Calculated properties

- Ge₂ZrTiO₆ (P4/mmm): PBEsol (remark: doubtful: it includes the strain energy of another functional's geometry) formation enthalpy -2.06 eV per atom
- TiTaCSi (R3m): revPBE (remark: doubtful: it includes the strain energy of another functional's geometry) formation enthalpy -0.59 eV per atom
- Au7Cu (C2/m): MACE-MPA-0 (machine-learned potential) formation enthalpy 0.00 eV per atom
- AlCuNi (Imm2): WC (remark: doubtful: it includes the strain energy of another functional's geometry) formation enthalpy -0.35 eV per atom